Task: estimate the r2SCAN result for an ordered alloy formed by replacing 1 out of every 16 Ru atoms with Se in Ru (P6_3/mmc) (neutral Ru15Se cell of symmetry Pm, in tension along [0001], other stresses relaxed) (remark: not checked against measurements; run without spin, though a magnetic state lies lower at the highest stress; the cell distorts with no load, and only one orientation of that was followed; earlier instabilities weren't tested; the pure host has one before its peak).
Answer: ideal tensile strength (first maximum of the true stress) 28.5 GPa, ε_eng at peak tensile stress 10 % and Δσ_ideal/σ_ideal(pure host) -37.4 %

Task: estimate the RPBE result for an ordered alloy formed by replacing 1 out of every 8 In atoms with Mn in InP (F-43m) (neutral In7MnP8 cell of symmetry F-43m, in tension along [111], other stresses relaxed) (remark: not checked against measurements; earlier instabilities weren't tested).
Answer: ideal tensile strength (first maximum of the true stress) 9.69 GPa, ε_eng at peak tensile stress 16.3 % and Δσ_ideal/σ_ideal(pure host) 4.2 %

Q: What does r2SCAN give for an ordered alloy with W on 1 of 16 Cu sites in Cu (Fm-3m) (neutral Cu15W cell of symmetry Im-3m, in tension along [110], other stresses relaxed) (remark: not checked against measurements; earlier instabilities weren't tested)?
A: The ideal tensile strength (first maximum of the true stress) is 4.70 GPa, the ε_eng at peak tensile stress is 6.9 % and the Δσ_ideal/σ_ideal(pure host) is -13.5 %.